{"compound": "BaAl2Se4", "space_group": "#66", "method": "r2SCAN+rVV10", "modulus of rigidity [GPa]": 19.5, "elastic modulus [GPa]": 48.9, "Poisson's ratio σ": 0.26, "ρ [g/cm^3]": 4.21, "bulk modulus [GPa]": 32.5, "A_U": 0.38, "measured": "BaAl2Se4 (P4/nnc): density 4.18 g/cm³ (directly measured density)"}